DFT results

trigonal ZrSn3Se8 (P-3m1), isolated sheet, 2 layers thick
functional: optB88-vdW
electron affinity: 6.14 eV